| crystal | case | theory | QTAIM charge of the reacting N atom at the transition state [e] | QTAIM charge of the reacting H atom at the transition state [e] | QTAIM charge of the reacting In atom at the transition state [e] | QTAIM charge of the reacting C atom at the transition state [e] |
|---|---|---|---|---|---|---|
| clean TiN (100) facet | reaction [C6H5N]H* + InCp → [C6H5N]In* + CpH (InCp = (cyclopentadienyl)indium) at a full inhibitor layer of aniline (bound by aniline → C6H6N* + ½ H2; 4.5 per nm²), less one molecule per cell,, 1.78 nm² cell | r²SCAN+rVV10 | -1.32 | 0.33 | 0.76 | -0.18 |